Calculated properties

Calculations on the (11-20) surface of trigonal ordered Cd0.5Zn0.5Se (space group #156) (6.1 Å film) with DFT (PBE) yield an ionization energy of 5.9 eV.